crystal; space group; case; theory; remark; H–Si bond length at the defect (64-site supercell, single k-point) [Å]
diamond cubic Si; Fd-3m; Au on Si's site next to interstitial H, charge 0, Cs symmetry; HSE06 at r2SCAN's lattice; the ground state's spin is unsure; 1.671